According to PET-OMAD-S (machine-learned potential), rhombohedral Cd2S4SeZn3 in R3m, no. 160 has a lowest zone-center optical phonon frequency (negative if imaginary) of 32.55 cm-1, an isotropic average of the lattice thermal conductivity tensor at 300 K of 6.653 W/(m K), a 300 K lattice thermal conductivity (LTC) transverse to the c axis of 7.776 W/(m K), a κL along the c axis at 300 K of 4.406 W/(m K) and an average lattice thermal conductivity of the isotopically pure crystal at 300 K of 6.840 W/(m K). At the DFT-HSE06 level, trigonal C4SiTaV2 in P3m1, no. 156 shows a lowest zone-center optical phonon frequency (negative if imaginary) of 79.56 cm-1. At the r2SCAN+D3(BJ) level, tetragonal Mg3Se5Zn2 in I-4m2, no. 119 shows a lowest zone-center optical phonon frequency (negative if imaginary) of 50.18 cm-1, a direction-averaged optical dielectric constant of 4.994, a zero-frequency electronic refractive index (directional average) of 2.235 and a birefringence (ne − no) of -0.041. At the DFT-r2SCAN level, tetragonal BePbSb2 in I-42d, no. 122 ((100) biaxial strain, ε = -1%) shows a lowest zone-center optical phonon frequency (negative if imaginary) of 43.61 cm-1. According to PET-OMAD-S (machine-learned potential), tetragonal BiCaHMg in P4/nmm, no. 129 has a lowest zone-center optical phonon frequency (negative if imaginary) of 64.34 cm-1. According to DFT-PBEsol, SrCa2Zn in P4/mmm has a lowest zone-center optical phonon frequency (negative if imaginary) of 57.36 cm-1, a ρab (phonon-limited, 300 K) of 25.05 micro-ohm cm, a c-axis electron-phonon resistivity at 300 K of 18.27 micro-ohm cm, a λep of 0.224 and a 300 K electron mean free path of 9.408 nm. According to DFT-PBEsol, cubic potassium tantalum oxide ((110) biaxial strain, ε = -1.5%) has a lowest zone-center optical phonon frequency (negative if imaginary) of 62.82 cm-1. At the DFT-r2SCAN level, In4As2NP in Cm (+2% uniaxial strain along [001]) shows a lowest zone-center optical phonon frequency (negative if imaginary) of 37.45 cm-1. At the DFT-r2SCAN level, Ti2Rh2Co3Ni in Fmmm (+1.2% uniaxial strain along [001]) shows a lowest zone-center optical phonon frequency (negative if imaginary) of 105.8 cm-1. At the r2SCAN+D3(BJ)-ATM level, CsMg2GaSe4 in I-42m shows a lowest zone-center optical phonon frequency (negative if imaginary) of 47.83 cm-1, a direction-averaged optical dielectric constant of 4.969 and a zero-frequency electronic refractive index (directional average) of 2.229. According to DFT-HSE06, orthorhombic nickel monosilicide in Pmmn, no. 59 has a lowest zone-center optical phonon frequency (negative if imaginary) of 188.1 cm-1. At the DFT-r2SCAN level, rhombohedral B2Ga3P5 in R3m, no. 160 shows a lowest zone-center optical phonon frequency (negative if imaginary) of 68.94 cm-1, an isotropic average of the lattice thermal conductivity tensor at 300 K of 32.91 W/(m K), a 300 K lattice thermal conductivity (LTC) transverse to the c axis of 37.04 W/(m K), a κL along the c axis at 300 K of 24.66 W/(m K) and an average lattice thermal conductivity of the isotopically pure crystal at 300 K of 34.96 W/(m K).